a regular Hf-O bond near the interface of amorphous-Al₂O₃-supported orthorhombic Hf₀.₅Zr₀.₅O₂(100) (0.0 Å into the amorphous Al2O3 from interface 1, total charge 0, reaction: among the atoms of Hf-O + H2O, a step that breaks Al-O, Al-O, Al-O and O-H and forms Zr-O, Hf-O, Al-O, Al-O, Al-O and O-H) was studied in HSE06 + transition-state theory with a kT/h prefactor (remark: one path at one site in one model; a more direct path may be much lower; more than one step, with one saddle converged; not checked against measurements), where its log10 kf (kf in s⁻¹, ZPE-corrected) at 125 °C equals -1.0, its log10 kf (kf in s⁻¹, ZPE-corrected) at 400 °C equals 4.9, its log10(k_reverse [s⁻¹]) at 125 °C, incl. ZPE equals -0.8 and its log10(k_reverse [s⁻¹]) at 400 °C, incl. ZPE equals 5.0. a Si dangling bond (backed by two Si and one Ge) near the interface of HfO2/SiO2 on Si0.75Ge0.25(001) strained to Si (0.4 Å into the Si0.75Ge0.25 from interface 1, the upper (001) face of Si0.75Ge0.25 against SiO2, total charge 0, reaction: Si• + NH3 → Si-NH2 + H) was studied in r2SCAN + transition-state theory with a kT/h prefactor (remark: one path at one site in one model; the bonds that change differ from those named; the released atom ends up bonded, not free; not checked against measurements), where its log10 kf (kf in s⁻¹, ZPE-corrected) at 125 °C equals -1.7 and its log10 kf (kf in s⁻¹, ZPE-corrected) at 400 °C equals 4.5.